Computed values

compound & symmetry & method & remark & excess enthalpy over a mechanical mixture of I4/m La$_2$ScAlO$_6$ and I4/m Bi$_2$ScAlO$_6$ [meV atom⁻¹] \\
\hline
LaBiScAlO$_6$ & No. 82 & PBE & doubtful: it includes the strain energy of another functional's geometry & -2.062 \\